DFT results

Calculations on NiPtS<sub>2</sub> (P4<sub>2</sub>/m) with r2SCAN+rVV10 yield an E<sub>form</sub> of -0.43 eV per atom.
Calculations on Fe<sub>5</sub>Co<sub>2</sub> (R-3m) with r2SCAN+DMFT at 600 K with a fixed double counting, paramagnetic yield a paramagnetic DMFT band gap of 0.0 eV, a largest equal-time local moment ⟨m_z²⟩^(1/2) from dynamical mean-field theory (DMFT) of 2.56 μB and a largest PM-state long-lived site magnetic moment along one axis calculated with DMFT of 2.21 μB.
Calculations on ScFe<sub>4</sub>Ga<sub>8</sub> (I4/mmm) with DFT-r2SCAN yield an incompressibility of 107 GPa.
With r2SCAN+rVV10, we obtain for Ag<sub>4</sub>WTe<sub>4</sub> (P-1) an E<sub>form</sub> of -0.05 eV per atom.